Relaxed structures from a DFT study of Ge on Pd's site at the 1/2⟨110⟩ edge dislocation in Pd (Fm-3m)

They can include metastable forms and reference structures, such as a clean host or a free molecule. Learned potentials proposed many of the starting structures, and made any amorphous part.

The defect in the dipole's cell (GePd743), relaxed in PBEsol with the first 502 atoms held:
744
Lattice="42.7653 0 0 0.0709 26.8455 2.3746 0 0 9.4982" pbc="T T T"
Pd 19.952 1.072 0.744
Pd 17.099 1.223 0.717
Pd 2.759 1.301 0.702
Pd 5.615 1.403 0.681
Pd 8.49 1.445 0.675
Pd 11.375 1.429 0.677
Pd 14.242 1.353 0.69
Pd 17.703 7.836 0.699
Pd 22.799 0.926 0.769
Pd 15.075 7.994 0.783
Pd 4.701 8.055 0.832
Pd 12.482 8.064 0.921
Pd 9.889 8.043 1.013
Pd 7.291 8.064 0.969
Pd 15.761 3.484 1.424
Pd 4.111 3.552 1.403
Pd 7.01 3.616 1.367
Pd 9.948 3.619 1.358
Pd 12.875 3.589 1.381
Pd 21.464 3.19 1.493
Pd 18.623 3.336 1.463
Pd 21.853 9.876 1.502
Pd 19.187 10.027 1.525
Pd 24.655 16.544 1.531
Pd 27.312 16.476 1.466
Pd 16.535 10.191 1.566
Pd 3.267 10.27 1.586
Pd 5.924 10.349 1.65
Pd 13.882 10.313 1.624
Pd 22.004 16.691 1.582
Pd 40.577 16.795 1.613
Pd 0.483 16.94 1.633
Pd 19.348 16.853 1.617
Pd 16.674 16.993 1.633
Pd 3.171 17.056 1.639
Pd 5.872 17.128 1.643
Pd 11.281 17.143 1.644
Pd 13.982 17.092 1.639
Pd 8.577 17.154 1.645
Pd 11.226 10.348 1.686
Pd 8.577 10.352 1.699
Pd 8.475 5.786 1.98
Pd 11.438 5.781 2
Pd 14.426 5.729 2.107
Pd 5.493 5.775 2.059
Pd 28.671 18.769 2.139
Pd 31.27 18.771 2.126
Pd 20.17 5.457 2.229
Pd 17.334 5.599 2.187
Pd 2.546 5.68 2.16
Pd 33.861 18.747 2.239
Pd 22.97 5.331 2.259
Pd 23.247 12.076 2.317
Pd 20.579 12.222 2.337
Pd 26.081 18.765 2.265
Pd 4.317 26.004 2.342
Pd 12.827 26.043 2.337
Pd 7.152 26.075 2.332
Pd 9.99 26.089 2.332
Pd 17.918 12.384 2.362
Pd 1.894 12.47 2.375
Pd 15.253 12.525 2.39
Pd 4.564 12.58 2.404
Pd 7.238 12.622 2.434
Pd 9.909 12.623 2.443
Pd 12.581 12.602 2.422
Pd 36.459 18.837 2.372
Pd 23.479 18.884 2.389
Pd 20.831 19.043 2.447
Pd 39.099 18.989 2.442
Pd 4.473 19.346 2.444
Pd 15.414 19.299 2.449
Pd 7.209 19.397 2.438
Pd 9.945 19.406 2.438
Pd 12.681 19.374 2.441
Pd 27.077 25.413 2.45
Pd 24.215 25.512 2.43
Pd 21.361 25.654 2.402
Pd 41.402 25.748 2.385
Pd 18.509 25.806 2.376
Pd 1.48 25.888 2.362
Pd 15.665 25.943 2.352
Pd 41.786 19.131 2.461
Pd 18.136 19.185 2.457
Pd 1.74 19.254 2.455
Pd 9.933 1.444 3.05
Pd 21.734 7.62 3.048
Pd 21.376 0.997 3.132
Pd 18.526 1.148 3.105
Pd 1.333 1.235 3.09
Pd 15.671 1.293 3.078
Pd 4.186 1.359 3.065
Pd 7.05 1.432 3.051
Pd 12.811 1.399 3.056
Pd 19.036 7.759 3.056
Pd 16.382 7.917 3.107
Pd 3.401 8 3.143
Pd 24.613 14.282 3.111
Pd 21.947 14.417 3.14
Pd 24.219 0.863 3.154
Pd 13.777 8.047 3.224
Pd 19.286 14.579 3.166
Pd 0.533 14.671 3.181
Pd 16.62 14.729 3.186
Pd 3.207 14.797 3.197
Pd 13.942 14.833 3.203
Pd 5.89 14.87 3.212
Pd 8.575 14.893 3.223
Pd 11.259 14.882 3.219
Pd 3.027 21.535 3.233
Pd 16.91 21.475 3.249
Pd 5.805 21.612 3.218
Pd 8.577 21.646 3.212
Pd 11.348 21.633 3.215
Pd 14.124 21.575 3.226
Pd 5.997 8.076 3.279
Pd 22.554 21.204 3.323
Pd 37.345 21.156 3.336
Pd 19.713 21.346 3.279
Pd 40.196 21.293 3.289
Pd 0.238 21.423 3.258
Pd 8.589 8.047 3.383
Pd 11.187 8.053 3.356
Pd 25.473 21.079 3.41
Pd 34.409 21.052 3.43
Pd 28.462 21.038 3.511
Pd 31.424 21.034 3.52
Pd 8.476 3.621 3.733
Pd 11.417 3.611 3.74
Pd 17.194 3.412 3.819
Pd 2.674 3.493 3.799
Pd 14.322 3.546 3.776
Pd 5.555 3.595 3.758
Pd 22.878 3.124 3.88
Pd 20.046 3.261 3.853
Pd 23.193 9.812 3.871
Pd 20.518 9.949 3.886
Pd 17.86 10.109 3.918
Pd 1.941 10.2 3.935
Pd 25.983 16.498 3.874
Pd 23.329 16.611 3.933
Pd 4.595 10.321 3.991
Pd 12.553 10.34 4.032
Pd 15.209 10.262 3.968
Pd 20.678 16.774 3.976
Pd 18.014 16.927 4.001
Pd 41.91 16.87 4
Pd 1.825 17.003 4.012
Pd 15.33 17.049 4.011
Pd 4.52 17.098 4.015
Pd 7.224 17.146 4.019
Pd 12.632 17.124 4.016
Pd 9.929 17.153 4.02
Pd 21.264 23.466 4.046
Pd 18.42 23.614 4.015
Pd 41.49 23.557 4.024
Pd 1.553 23.69 3.998
Pd 15.594 23.741 3.99
Pd 4.367 23.796 3.978
Pd 12.782 23.831 3.973
Pd 7.174 23.86 3.968
Pd 9.977 23.872 3.967
Pd 9.901 10.349 4.076
Pd 7.252 10.355 4.055
Pd 27.017 23.224 4.127
Pd 29.948 23.201 4.147
Pd 32.884 23.208 4.133
Pd 24.128 23.321 4.086
Pd 35.778 23.281 4.095
Pd 38.644 23.414 4.054
Pd 6.989 5.788 4.382
Pd 9.954 5.783 4.352
Pd 12.933 5.767 4.423
Pd 4.006 5.738 4.491
Pd 15.892 5.67 4.529
Pd 29.97 18.778 4.488
Pd 32.567 18.753 4.546
Pd 21.572 5.391 4.62
Pd 18.758 5.527 4.585
Pd 27.376 18.756 4.569
Pd 21.912 12.145 4.7
Pd 19.249 12.303 4.723
Pd 24.784 18.811 4.709
Pd 35.158 18.776 4.685
Pd 42.824 25.82 4.747
Pd 17.086 25.878 4.738
Pd 2.899 25.951 4.726
Pd 5.735 26.046 4.71
Pd 14.246 25.999 4.718
Pd 8.571 26.089 4.706
Pd 11.409 26.073 4.708
Pd 3.228 12.533 4.763
Pd 16.587 12.46 4.75
Pd 5.901 12.609 4.794
Pd 8.574 12.625 4.817
Pd 11.244 12.617 4.81
Pd 13.917 12.572 4.78
Pd 37.772 18.913 4.79
Pd 22.162 18.965 4.8
Pd 19.489 19.117 4.83
Pd 40.437 19.062 4.831
Pd 0.378 19.195 4.834
Pd 16.778 19.246 4.829
Pd 3.105 19.305 4.824
Pd 14.048 19.342 4.819
Pd 5.841 19.377 4.815
Pd 8.577 19.406 4.812
Pd 11.313 19.395 4.813
Pd 25.645 25.455 4.817
Pd 22.787 25.58 4.791
Pd 19.934 25.73 4.764
Pd 5.615 1.403 5.43
Pd 8.49 1.445 5.424
Pd 11.375 1.429 5.426
Pd 14.242 1.353 5.44
Pd 20.381 7.686 5.423
Pd 17.703 7.836 5.448
Pd 22.799 0.926 5.518
Pd 19.952 1.072 5.493
Pd 17.099 1.223 5.466
Pd 2.759 1.301 5.452
Pd 15.075 7.994 5.532
Pd 23.279 14.343 5.501
Pd 20.617 14.498 5.528
Pd 4.701 8.055 5.581
Pd 1.869 14.739 5.564
Pd 17.954 14.658 5.551
Pd 4.548 14.841 5.579
Pd 15.282 14.788 5.569
Pd 7.233 14.886 5.593
Pd 9.917 14.891 5.597
Pd 12.601 14.864 5.586
Pd 18.308 21.413 5.638
Pd 41.603 21.359 5.647
Pd 1.634 21.482 5.619
Pd 15.515 21.529 5.611
Pd 4.417 21.579 5.599
Pd 7.191 21.635 5.588
Pd 9.963 21.645 5.587
Pd 12.735 21.609 5.594
Pd 7.291 8.064 5.718
Pd 12.482 8.064 5.67
Pd 24 21.135 5.733
Pd 35.89 21.095 5.75
Pd 38.778 21.224 5.683
Pd 21.126 21.276 5.673
Pd 9.889 8.043 5.763
Pd 26.969 21.048 5.843
Pd 29.944 21.037 5.902
Pd 32.912 21.034 5.86
Pd 7.01 3.616 6.116
Pd 9.948 3.619 6.107
Pd 12.875 3.589 6.13
Pd 21.464 3.19 6.242
Pd 18.623 3.336 6.212
Pd 15.761 3.484 6.173
Pd 4.111 3.552 6.153
Pd 27.312 16.476 6.215
Pd 21.853 9.876 6.251
Pd 19.187 10.027 6.274
Pd 16.535 10.191 6.316
Pd 3.267 10.27 6.336
Pd 24.655 16.544 6.28
Pd 22.004 16.691 6.331
Pd 5.771 23.834 6.346
Pd 8.575 23.873 6.341
Pd 11.379 23.858 6.343
Pd 5.924 10.349 6.399
Pd 11.226 10.348 6.435
Pd 13.882 10.313 6.373
Pd 8.577 10.352 6.448
Pd 40.577 16.795 6.362
Pd 0.483 16.94 6.382
Pd 19.348 16.853 6.366
Pd 16.674 16.993 6.382
Pd 3.171 17.056 6.388
Pd 5.872 17.128 6.392
Pd 11.281 17.143 6.393
Pd 13.982 17.092 6.388
Pd 8.577 17.154 6.395
Pd 37.213 23.344 6.448
Pd 22.693 23.391 6.439
Pd 19.839 23.541 6.404
Pd 40.069 23.486 6.413
Pd 0.141 23.626 6.385
Pd 2.961 23.748 6.362
Pd 17.005 23.681 6.376
Pd 14.187 23.792 6.355
Pd 28.478 23.206 6.516
Pd 31.42 23.2 6.519
Pd 34.336 23.234 6.49
Pd 25.568 23.262 6.482
Pd 8.475 5.786 6.729
Pd 11.438 5.781 6.749
Pd 5.493 5.775 6.808
Pd 17.334 5.599 6.937
Pd 2.546 5.68 6.909
Pd 14.426 5.729 6.856
Pd 28.671 18.769 6.888
Pd 31.27 18.771 6.875
Pd 22.97 5.331 7.008
Pd 20.17 5.457 6.978
Pd 33.861 18.747 6.988
Pd 26.081 18.765 7.015
Pd 23.247 12.076 7.066
Pd 20.579 12.222 7.086
Pd 17.918 12.384 7.111
Pd 1.894 12.47 7.124
Pd 15.253 12.525 7.139
Pd 36.459 18.837 7.121
Pd 23.479 18.884 7.138
Pd 41.402 25.748 7.134
Pd 18.509 25.806 7.125
Pd 1.48 25.888 7.111
Pd 15.665 25.943 7.102
Pd 4.317 26.004 7.091
Pd 12.827 26.043 7.086
Pd 7.152 26.075 7.082
Pd 9.99 26.089 7.081
Pd 4.564 12.58 7.153
Pd 7.238 12.622 7.183
Pd 9.909 12.623 7.192
Pd 12.581 12.602 7.171
Pd 20.831 19.043 7.196
Pd 39.099 18.989 7.191
Pd 41.786 19.131 7.21
Pd 18.136 19.185 7.206
Pd 1.74 19.254 7.204
Pd 4.473 19.346 7.193
Pd 15.414 19.299 7.198
Pd 7.209 19.397 7.187
Pd 9.945 19.406 7.187
Pd 12.681 19.374 7.19
Pd 27.077 25.413 7.199
Pd 24.215 25.512 7.179
Pd 21.361 25.654 7.152
Pd 1.333 1.235 7.839
Pd 15.671 1.293 7.827
Pd 4.186 1.359 7.814
Pd 7.05 1.432 7.799
Pd 9.933 1.444 7.799
Pd 12.811 1.399 7.805
Pd 21.734 7.62 7.797
Pd 19.036 7.759 7.804
Pd 24.219 0.863 7.903
Pd 21.376 0.997 7.88
Pd 18.526 1.148 7.854
Pd 16.382 7.917 7.856
Pd 3.401 8 7.892
Pd 24.613 14.282 7.861
Pd 21.947 14.417 7.889
Pd 19.286 14.579 7.915
Pd 0.533 14.671 7.93
Pd 16.62 14.729 7.935
Pd 3.207 14.797 7.946
Pd 13.777 8.047 7.973
Pd 5.997 8.076 8.028
Pd 13.942 14.833 7.953
Pd 5.89 14.87 7.961
Pd 8.575 14.893 7.972
Pd 11.259 14.883 7.968
Pd 19.713 21.346 8.029
Pd 40.196 21.293 8.038
Pd 0.238 21.423 8.007
Pd 3.027 21.535 7.982
Pd 16.91 21.475 7.998
Pd 5.805 21.612 7.967
Pd 8.577 21.646 7.961
Pd 11.348 21.633 7.964
Pd 14.124 21.575 7.975
Pd 8.589 8.047 8.132
Pd 11.187 8.053 8.105
Pd 22.554 21.204 8.073
Pd 37.345 21.156 8.085
Pd 25.473 21.079 8.159
Pd 34.409 21.052 8.179
Pd 28.462 21.038 8.261
Pd 31.423 21.034 8.269
Pd 2.674 3.493 8.548
Pd 14.322 3.546 8.525
Pd 5.555 3.595 8.507
Pd 8.476 3.621 8.482
Pd 11.417 3.611 8.489
Pd 22.878 3.124 8.629
Pd 20.046 3.261 8.602
Pd 17.194 3.412 8.568
Pd 23.193 9.812 8.62
Pd 20.518 9.949 8.635
Pd 25.983 16.498 8.622
Pd 17.86 10.109 8.667
Pd 1.941 10.2 8.684
Pd 4.595 10.321 8.74
Pd 15.209 10.262 8.717
Pd 23.329 16.611 8.682
Pd 20.678 16.774 8.725
Pd 18.014 16.927 8.75
Pd 41.91 16.87 8.749
Pd 1.553 23.69 8.748
Pd 15.594 23.741 8.739
Pd 4.367 23.796 8.727
Pd 12.782 23.831 8.722
Pd 7.174 23.86 8.717
Pd 9.977 23.872 8.716
Pd 9.901 10.349 8.825
Pd 12.553 10.34 8.781
Pd 7.252 10.355 8.804
Pd 1.825 17.003 8.761
Pd 15.33 17.049 8.76
Pd 4.52 17.098 8.764
Pd 7.224 17.146 8.768
Pd 12.632 17.124 8.765
Pd 9.929 17.153 8.769
Pd 24.128 23.321 8.835
Pd 35.778 23.281 8.844
Pd 38.644 23.414 8.804
Pd 21.264 23.466 8.795
Pd 18.42 23.614 8.764
Pd 41.49 23.557 8.773
Pd 27.017 23.224 8.877
Pd 29.948 23.201 8.896
Pd 32.884 23.208 8.882
Pd 6.989 5.788 9.131
Pd 9.954 5.783 9.101
Pd 4.006 5.738 9.24
Pd 12.933 5.767 9.172
Pd 29.97 18.778 9.237
Pd 18.758 5.527 9.334
Pd 15.892 5.67 9.278
Pd 27.376 18.756 9.318
Pd 32.567 18.753 9.295
Pd 21.572 5.391 9.368
Pd 21.912 12.145 9.449
Pd 35.158 18.776 9.434
Pd 19.249 12.303 9.472
Pd 3.228 12.533 9.512
Pd 16.587 12.46 9.499
Pd 5.901 12.609 9.543
Pd 13.917 12.572 9.529
Pd 24.784 18.811 9.458
Pd 37.772 18.913 9.539
Pd 22.162 18.965 9.549
Pd 22.787 25.58 9.54
Pd 19.934 25.73 9.513
Pd 42.824 25.82 9.496
Pd 17.086 25.878 9.487
Pd 2.899 25.951 9.474
Pd 5.735 26.046 9.459
Pd 14.246 25.999 9.467
Pd 8.571 26.089 9.455
Pd 11.409 26.073 9.457
Pd 8.574 12.625 9.566
Pd 11.244 12.617 9.559
Pd 19.489 19.117 9.579
Pd 40.437 19.062 9.58
Pd 0.378 19.195 9.583
Pd 16.778 19.246 9.578
Pd 3.105 19.305 9.573
Pd 14.048 19.342 9.568
Pd 5.841 19.377 9.564
Pd 8.577 19.406 9.561
Pd 11.313 19.395 9.562
Pd 25.645 25.455 9.565
Pd 20.381 7.686 10.172
Pd 23.279 14.343 10.25
Pd 20.617 14.498 10.277
Pd 1.869 14.739 10.313
Pd 17.954 14.658 10.3
Pd 4.548 14.841 10.328
Pd 15.282 14.788 10.318
Pd 7.233 14.886 10.342
Pd 9.917 14.891 10.346
Pd 12.601 14.864 10.335
Pd 4.417 21.579 10.348
Pd 7.191 21.635 10.337
Pd 9.963 21.645 10.336
Pd 12.735 21.609 10.343
Pd 38.778 21.224 10.432
Pd 21.126 21.276 10.422
Pd 18.308 21.413 10.386
Pd 41.603 21.359 10.396
Pd 1.634 21.482 10.368
Pd 15.515 21.529 10.36
Pd 24 21.135 10.482
Pd 35.89 21.095 10.499
Pd 26.969 21.048 10.592
Pd 32.912 21.034 10.609
Pd 29.944 21.037 10.651
Pd 0.141 23.626 11.134
Pd 2.961 23.748 11.111
Pd 17.005 23.681 11.125
Pd 5.771 23.834 11.095
Pd 14.187 23.792 11.104
Pd 8.575 23.873 11.09
Pd 11.379 23.858 11.092
Pd 34.336 23.234 11.239
Pd 25.568 23.262 11.231
Pd 37.213 23.344 11.197
Pd 22.693 23.391 11.188
Pd 19.839 23.541 11.153
Pd 40.069 23.486 11.162
Pd 28.478 23.206 11.265
Pd 31.42 23.2 11.267
Pd 42.673 1.164 0.729
Pd 28.563 7.421 0.694
Pd 31.298 7.415 0.696
Pd 34.033 7.449 0.69
Pd 25.827 7.469 0.688
Pd 36.766 7.526 0.679
Pd 23.095 7.56 0.677
Pd 2.09 7.926 0.721
Pd 28.476 0.742 0.798
Pd 31.313 0.731 0.799
Pd 25.639 0.81 0.789
Pd 34.149 0.78 0.794
Pd 36.986 0.882 0.777
Pd 39.826 1.018 0.754
Pd 1.242 3.425 1.445
Pd 29.905 2.947 1.542
Pd 27.102 2.983 1.535
Pd 32.706 2.963 1.534
Pd 35.515 3.033 1.522
Pd 24.289 3.067 1.518
Pd 38.328 3.145 1.506
Pd 41.157 3.281 1.478
Pd 27.238 9.689 1.488
Pd 29.941 9.665 1.484
Pd 32.646 9.675 1.496
Pd 35.35 9.728 1.499
Pd 24.539 9.759 1.493
Pd 38.043 9.83 1.49
Pd 40.72 9.966 1.504
Pd 0.615 10.121 1.537
Pd 35.27 16.509 1.519
Pd 37.922 16.638 1.573
Pd 39.635 5.414 2.248
Pd 42.45 5.545 2.212
Pd 25.757 5.237 2.282
Pd 28.536 5.186 2.297
Pd 31.308 5.179 2.297
Pd 34.073 5.211 2.272
Pd 36.845 5.3 2.271
Pd 28.609 11.933 2.286
Pd 31.292 11.93 2.284
Pd 25.926 11.977 2.3
Pd 33.978 11.952 2.298
Pd 36.661 12.038 2.308
Pd 39.333 12.165 2.324
Pd 41.996 12.319 2.348
Pd 35.701 25.474 2.437
Pd 38.554 25.602 2.41
Pd 29.957 25.374 2.455
Pd 32.839 25.393 2.453
Pd 40.847 7.706 3.044
Pd 38.406 0.947 3.14
Pd 41.249 1.091 3.116
Pd 27.194 7.44 3.068
Pd 29.935 7.415 3.075
Pd 32.68 7.427 3.091
Pd 24.459 7.509 3.057
Pd 35.389 7.483 3.08
Pd 38.127 7.581 3.054
Pd 0.767 7.849 3.065
Pd 27.286 14.212 3.08
Pd 29.957 14.196 3.062
Pd 32.629 14.198 3.075
Pd 35.302 14.247 3.104
Pd 37.972 14.366 3.132
Pd 29.894 0.728 3.174
Pd 27.057 0.769 3.169
Pd 32.731 0.751 3.172
Pd 35.567 0.828 3.161
Pd 40.634 14.518 3.158
Pd 42.58 3.353 3.836
Pd 28.639 16.47 3.814
Pd 31.288 16.466 3.808
Pd 25.696 3.018 3.901
Pd 28.504 2.958 3.913
Pd 31.307 2.95 3.914
Pd 34.109 2.999 3.904
Pd 36.918 3.087 3.89
Pd 39.74 3.211 3.866
Pd 25.886 9.719 3.866
Pd 28.587 9.673 3.862
Pd 31.286 9.673 3.858
Pd 33.999 9.673 3.881
Pd 36.706 9.781 3.862
Pd 39.388 9.896 3.872
Pd 42.054 10.043 3.894
Pd 33.941 16.474 3.861
Pd 36.597 16.564 3.923
Pd 39.248 16.717 3.97
Pd 24.364 5.279 4.646
Pd 38.236 5.354 4.636
Pd 41.041 5.478 4.604
Pd 1.108 5.613 4.564
Pd 27.145 5.205 4.664
Pd 29.923 5.176 4.673
Pd 32.702 5.209 4.672
Pd 35.443 5.273 4.66
Pd 29.95 11.929 4.658
Pd 32.636 11.927 4.664
Pd 24.585 12.019 4.683
Pd 27.266 11.95 4.668
Pd 35.32 11.981 4.678
Pd 37.999 12.097 4.691
Pd 40.666 12.242 4.711
Pd 0.562 12.397 4.736
Pd 28.514 25.386 4.828
Pd 31.4 25.376 4.83
Pd 34.272 25.426 4.822
Pd 37.128 25.534 4.798
Pd 39.979 25.674 4.771
Pd 28.565 7.421 5.443
Pd 31.327 7.415 5.445
Ge 34.031 7.444 5.442
Pd 25.824 7.469 5.437
Pd 36.737 7.526 5.43
Pd 23.095 7.56 5.426
Pd 39.49 7.64 5.418
Pd 42.197 7.775 5.423
Pd 28.622 14.201 5.442
Pd 31.293 14.192 5.439
Pd 28.475 0.741 5.547
Pd 31.314 0.733 5.548
Pd 25.639 0.809 5.537
Pd 34.149 0.788 5.542
Pd 36.985 0.885 5.526
Pd 39.827 1.017 5.502
Pd 42.673 1.164 5.478
Pd 2.091 7.926 5.47
Pd 25.949 14.238 5.47
Pd 33.965 14.209 5.463
Pd 36.638 14.298 5.493
Pd 39.303 14.441 5.52
Pd 41.965 14.596 5.545
Pd 41.16 3.28 6.225
Pd 1.242 3.424 6.194
Pd 27.239 9.689 6.237
Pd 29.947 9.663 6.233
Pd 32.659 9.653 6.232
Pd 35.34 9.711 6.235
Pd 24.539 9.759 6.243
Pd 38.039 9.829 6.24
Pd 29.963 16.47 6.177
Pd 32.613 16.463 6.204
Pd 29.902 2.944 6.288
Pd 27.099 2.981 6.282
Pd 32.708 2.97 6.285
Pd 35.513 3.041 6.273
Pd 24.289 3.066 6.267
Pd 38.331 3.142 6.252
Pd 40.72 9.967 6.254
Pd 0.616 10.121 6.287
Pd 35.27 16.507 6.268
Pd 37.922 16.638 6.322
Pd 25.754 5.236 7.031
Pd 28.528 5.182 7.042
Pd 31.293 5.169 7.048
Pd 34.073 5.235 7.018
Pd 36.859 5.29 7.022
Pd 39.643 5.412 6.992
Pd 42.453 5.544 6.96
Pd 28.61 11.933 7.035
Pd 31.294 11.924 7.033
Pd 33.978 11.946 7.045
Pd 25.926 11.977 7.049
Pd 36.66 12.033 7.059
Pd 39.332 12.165 7.074
Pd 41.996 12.319 7.097
Pd 29.957 25.374 7.204
Pd 32.84 25.395 7.202
Pd 35.7 25.475 7.186
Pd 38.554 25.602 7.159
Pd 27.194 7.439 7.814
Pd 29.934 7.41 7.814
Pd 32.677 7.426 7.798
Pd 24.459 7.509 7.807
Pd 35.387 7.481 7.786
Pd 38.128 7.576 7.793
Pd 40.848 7.704 7.791
Pd 0.767 7.849 7.814
Pd 27.286 14.212 7.829
Pd 29.957 14.196 7.811
Pd 32.629 14.197 7.823
Pd 29.894 0.728 7.923
Pd 27.057 0.769 7.918
Pd 32.732 0.752 7.921
Pd 35.566 0.829 7.91
Pd 38.405 0.947 7.889
Pd 41.249 1.091 7.865
Pd 35.302 14.247 7.852
Pd 37.972 14.367 7.881
Pd 40.634 14.518 7.908
Pd 36.922 3.083 8.639
Pd 39.742 3.211 8.615
Pd 42.58 3.352 8.586
Pd 25.889 9.718 8.614
Pd 28.594 9.67 8.607
Pd 31.299 9.663 8.609
Pd 33.999 9.7 8.626
Pd 36.693 9.771 8.613
Pd 39.38 9.893 8.618
Pd 42.051 10.042 8.642
Pd 28.639 16.47 8.563
Pd 31.287 16.467 8.557
Pd 33.941 16.475 8.61
Pd 31.304 2.946 8.664
Pd 25.696 3.018 8.651
Pd 28.503 2.957 8.662
Pd 34.109 2.995 8.654
Pd 36.597 16.566 8.672
Pd 39.249 16.717 8.719
Pd 1.107 5.613 9.314
Pd 27.144 5.205 9.414
Pd 29.916 5.174 9.422
Pd 32.686 5.191 9.406
Pd 24.365 5.279 9.396
Pd 35.462 5.253 9.394
Pd 38.245 5.352 9.384
Pd 41.041 5.477 9.353
Pd 27.269 11.948 9.415
Pd 29.952 11.926 9.405
Pd 32.635 11.937 9.415
Pd 24.586 12.019 9.432
Pd 35.32 11.989 9.428
Pd 37.997 12.095 9.438
Pd 40.664 12.24 9.459
Pd 0.561 12.397 9.485
Pd 37.127 25.534 9.547
Pd 39.979 25.674 9.52
Pd 28.514 25.385 9.577
Pd 31.4 25.377 9.578
Pd 34.272 25.427 9.57
Pd 39.491 7.639 10.168
Pd 42.195 7.775 10.173
Pd 25.95 14.238 10.219
Pd 28.622 14.2 10.191
Pd 31.292 14.196 10.187
Pd 33.965 14.218 10.212
Pd 36.638 14.301 10.241
Pd 39.303 14.44 10.269
Pd 41.965 14.596 10.294
Pd 29.963 16.47 10.926
Pd 32.613 16.465 10.953
